r2SCAN+D3(BJ)-ATM run on rhombohedral CsK2BiF6 (R3) (remark: doubtful) finished: harmonic mean of the directional hole effective masses = 3.554 m_e
WC run on tetragonal NaLiS (P4/nmm) (remark: doubtful) finished: harmonic mean of the directional hole effective masses = 0.757 m_e
HLE17 run on trigonal ScNaTe2 (P-3m1) finished: harmonic mean of the directional hole effective masses = 0.361 m_e
r2SCAN run on tetragonal Nb2FePtSn2 (I-42d) finished: harmonic mean of the directional hole effective masses = 1.085 m_e
SOGGA11 run on tetragonal LiTaN2 (I-42d) finished: harmonic mean of the directional hole effective masses = 1.596 m_e
vdW-DF-cx run on orthorhombic RbKAgSb (Ama2) (remark: doubtful) finished: harmonic mean of the directional hole effective masses = 2.016 m_e
LDA run on orthorhombic K2PtS2 (Cmc21) finished: harmonic mean of the directional hole effective masses = 1.667 m_e
PBEsol run on BeCd3Se2Te2 (Pmm2) finished: harmonic mean of the directional hole effective masses = 0.176 m_e, isotropic shear modulus μ (Hill approximation) = 17.92 GPa, E_Hill = 48.08 GPa, Voigt-Reuss-Hill Poisson ratio ν_VRH = 0.342, polycrystalline P-wave velocity = 3.626 km/s
LDA run on BaAu2SiTe3Se (Cm) (remark: doubtful: the gap is so narrow that the bands may be inverted) finished: harmonic mean of the directional hole effective masses = 0.456 m_e
optB86b-vdW run on tetragonal Y4Cu4O4SSe3 (P4mm) finished: harmonic mean of the directional hole effective masses = 0.606 m_e
r2SCAN run on monoclinic BeMgCd2TeSe3 (Cm) finished: harmonic mean of the directional hole effective masses = 0.390 m_e, highest Gamma-point phonon wavenumber of the calculated cell = 421.0 1/cm, mixing enthalpy with respect to P-42m BeMgCd2Te4 and P-42m BeMgCd2Se4 = 15.47 meV per atom
N12 run on tetragonal BaGa2Te4 (P4/nbm) finished: harmonic mean of the directional hole effective masses = 0.296 m_e, highest Gamma-point phonon wavenumber of the calculated cell = 230.3 1/cm
PBEsol run on monoclinic FrK2I2Br (Cm) (remark: doubtful) finished: harmonic mean of the directional hole effective masses = 1.451 m_e
TASK run on Mg4GaNbO8 (F-43m) finished: harmonic mean of the directional hole effective masses = 1.135 m_e
PBEsol run on Na2TeO4 (I-42m) (remark: doubtful) finished: harmonic mean of the directional hole effective masses = 8.098 m_e
PBEsol run on hexagonal Na2LiSb (P63/mmc) finished: harmonic mean of the directional hole effective masses = 0.318 m_e, isotropic shear modulus μ (Hill approximation) = 17.66 GPa, E_Hill = 42.29 GPa, second-order elastic constant C11 = 53.44 GPa, second-order elastic constant C12 = 11.89 GPa, second-order elastic constant C13 = 7.72 GPa
r2SCAN+D3(BJ)-ATM run on Li2ScGaS4 (I-4) (remark: doubtful) finished: harmonic mean of the directional hole effective masses = 1.788 m_e
LDA run on Ag2SiS3 (Cmc21) finished: harmonic mean of the directional hole effective masses = 0.753 m_e, isotropic shear modulus μ (Hill approximation) = 19.23 GPa, E_Hill = 52.87 GPa, highest Gamma-point phonon wavenumber of the calculated cell = 568.5 1/cm, Voigt-Reuss-Hill Poisson ratio ν_VRH = 0.375, polycrystalline P-wave velocity = 4.509 km/s
PBEsol run on triclinic Mg2BeHgZn2Te3S3 (P1) finished: harmonic mean of the directional hole effective masses = 0.331 m_e, isotropic shear modulus μ (Hill approximation) = 21.48 GPa, E_Hill = 56.96 GPa, highest Gamma-point phonon wavenumber of the calculated cell = 516.2 1/cm, mixing enthalpy with respect to C2 Mg2BeHgZn2Te6 and C2 Mg2BeHgZn2S6 = 35.72 meV per atom, Voigt-Reuss-Hill Poisson ratio ν_VRH = 0.326
HSE06 run on Pb4S2SeTe (R3m) (remark: doubtful) finished: harmonic mean of the directional hole effective masses = 0.125 m_e
PBEsol run on rhombohedral BaMgSe2 (R3m) finished: harmonic mean of the directional hole effective masses = 0.318 m_e, isotropic shear modulus μ (Hill approximation) = 24.48 GPa, E_Hill = 62.90 GPa, second-order elastic constant C11 = 73.44 GPa, second-order elastic constant C12 = 36.84 GPa
r2SCAN run on CsRbKBi (F-43m) (remark: doubtful) finished: harmonic mean of the directional hole effective masses = 0.818 m_e
PBEsol run on rhombohedral NaClF6 (R-3) finished: harmonic mean of the directional hole effective masses = 1.555 m_e, second-order elastic constant C11 = 7.95 GPa, second-order elastic constant C12 = 8.91 GPa, second-order elastic constant C13 = 14.30 GPa, second-order elastic constant C33 = 47.50 GPa
r2SCAN+rVV10 run on trigonal CaMg2N2O8 (P-3) (remark: doubtful) finished: harmonic mean of the directional hole effective masses = 3.399 m_e
vdW-DF2 run on triclinic MgBi2F12 (P-1) (remark: doubtful) finished: harmonic mean of the directional hole effective masses = 4.549 m_e
r2SCAN run on trigonal SrSn2Te3 (P-3m1) finished: harmonic mean of the directional hole effective masses = 0.173 m_e
r2SCAN run on MoW3O12 (Cm) (remark: doubtful) finished: harmonic mean of the directional hole effective masses = 1.722 m_e
SCAN+rVV10 run on tetragonal Mg4Zn3O7 (I4/mmm) finished: harmonic mean of the directional hole effective masses = 0.826 m_e
rMGGAC run on hexagonal CsZnP (P-6m2) (remark: doubtful) finished: harmonic mean of the directional hole effective masses = 0.310 m_e
PBEsol run on cubic Fr3CsAt4 (Im-3m) finished: harmonic mean of the directional hole effective masses = 0.873 m_e, isotropic shear modulus μ (Hill approximation) = 7.21 GPa, E_Hill = 18.01 GPa, highest Gamma-point phonon wavenumber of the calculated cell = 52.40 1/cm, mixing enthalpy with respect to Pm-3m FrAt and Pm-3m CsAt = 0.657 meV per atom, Voigt-Reuss-Hill Poisson ratio ν_VRH = 0.248
LDA run on triclinic Mg6S2Te3Se (P1) (remark: doubtful) finished: harmonic mean of the directional hole effective masses = 0.666 m_e
PBEsol run on rhombohedral Y2Ga2AlN5 (R3m) finished: harmonic mean of the directional hole effective masses = 1.825 m_e